First-principles data

With r2SCAN with HSE06 band edges, we obtain for O_P in B3 AlP (at the chemical potential limit most favorable to the defect) a formation energy at the VBM for charge state 0 of 2.80 eV and a formation energy at the VBM for charge state -1 of 4.94 eV.